Calculated properties

Lu2Zn17 (P6_3/mmc, hexagonal) by r2SCAN → energy of formation -0.24 eV/atom
GdTaO4 (Cmc21) by r2SCAN → distance to the next valence band of its spin 0.04 eV
Ra2CuBr6 (P2_1/c, monoclinic) by r2SCAN+U+rVV10 → nearest neighbours (Cu–Br) 2.44 Å, nearest neighbours (Ra–Br) 3.34 Å
MgTi3Co4 (R-3m, rhombohedral) by r2SCAN → calculated band gap 0.00 eV
BaLuAgSe3 (Cmcm) by r2SCAN+rVV10 shifted to the HSE06 gap → refractive index at long wavelengths 2.57, electronic permittivity 6.62, refractive index at 589 nm 2.76, birefringence at long wavelengths 0.054, birefringence at 589 nm 0.086, onset of direct absorption at 1 per μm 2.53 eV
Mg3AgIn4 (C2/m, monoclinic) by r2SCAN → resistivity times mean free path along worst axis 13.2 ×10⁻¹⁶ Ω m²
Cu4ScSe4 (I-42m, tetragonal) by r2SCAN → colour CIELAB (L*) 56, colour CIELAB (a*) 0.00, colour CIELAB (b*) -12, colour CIELAB (C*) 12
K3Mo2O7Br (P6_3/mmc, hexagonal) by HSE06 → calculated band gap 4.33 eV